Simulation summary

CCSD(T)//ωB97X-D3(BJ) predicts that the gas-phase dissociative electron attachment e⁻ + FeBr → Fe⁻ + Br (remark: not checked against measurements; includes a large, rough spin-orbit shift; a ground state's spin is unsure) has a thermodynamic threshold (T = 0 K) of 2.90 eV.
B2GP-PLYP-D3(BJ)//ωB97X-D3(BJ) gives gaseous SnMe3(NHtBu) (name: (tert-butylamido)trimethyltin) (remark: not checked against measurements) a vertical ionisation energy (VIE) of 7.89 eV and an adiabatic IE of 7.31 eV.
hybrid DFT (HSE06) predicts that manganese incorporated on the indium sublattice in bixbyite indium oxide (Wyckoff position 24d, coordinated by 6 O at an average distance of 2.19 Å) (remark: a further charge may be stable; a charge may not be stable; the carriers may be the host's own; this method missed its lab check) has a most positive stable charge of 2 e.
HSE06 (partly with r²SCAN force constants) + T-matrix and Boltzmann transport predicts that Si on Zn's site in ZnInGaO4 (R3m) (ordered model, charge +2, no free-carrier scattering, 1e20 defects/cm³) (remark: the same calculation in r2SCAN missed its lab check on dopants that give free carriers; the defect's scattering is probably a little low; the real, disordered material conducts heat much less well) has a mean defect-induced phonon scattering rate at 0.5 THz of 0.18 ns⁻¹, a mean defect-induced phonon scattering rate at 1 THz of 4.1 ns⁻¹, a mean defect-induced phonon scattering rate at 1.5 THz of 41 ns⁻¹, a mean defect-induced phonon scattering rate at 2 THz of 180 ns⁻¹, a mean defect-induced phonon scattering rate at 3 THz of 70 ns⁻¹ and a mean defect-induced phonon scattering rate at 4 THz of 91 ns⁻¹.
ωB97M-V/SMD//B3LYP-D4 predicts that the first transition state for Si–C bond cleavage in Si(NH2)3-CH2SiH3 (SiCN cluster model) by HF in water (3 further explicit waters, etchant at 1 mol/L, associative path; at this point: Si-F forms) has a WBI of the Si–C bond to the leaving group of 0.78, an IAO partial charge of the central Si of 1.67 e, an IAO atomic charge on the departing C atom of -1.11 e and a Wiberg index for the partially formed Si-F bond of 0.16.
RPBE//rev-vdW-DF2 gives the reaction SiN* → N* + Si* on Si-terminated TaSi2(10-12) (remark: not checked against measurements; the surface itself rearranges) a reaction energy at infinite separation of the adsorbed species of 0.17 eV.
RPBE-D3//r²SCAN+rVV10 predicts that CF4 adsorbed on bare Si(100), with buckled dimers (p(2×2)) (coverage 0.85 per nm², intact) (remark: the same calculation in r2SCAN+rVV10 missed its lab check) has an E_slab+ads − E_slab − E_ads,free of -0.12 eV.
PBEsol (partly with r²SCAN force constants) + T-matrix and Boltzmann transport gives platinum incorporated on the silicon sublattice in zincblende Ge0.5Si0.5 (ordered model, charge q = 0, n_def = 1×10²⁰ cm⁻³) (remark: the same calculation in r2SCAN missed its lab check; rough, as its electronic state depends on the k-points; the real, disordered material conducts heat much less well; rough, as an atom is too loosely held to be harmonic; the force constants are rough) a mean rate of pure mass-difference scattering of phonons by defects at 0.5 THz of 0.070 ns⁻¹, a mean rate of pure mass-difference scattering of phonons by defects at 1 THz of 1.7 ns⁻¹, a mean rate of pure mass-difference scattering of phonons by defects at 1.5 THz of 26 ns⁻¹, a mean rate of pure mass-difference scattering of phonons by defects at 2 THz of 190 ns⁻¹, a mean rate of pure mass-difference scattering of phonons by defects at 3 THz of 33 ns⁻¹ and a mean rate of pure mass-difference scattering of phonons by defects at 4 THz of 34 ns⁻¹.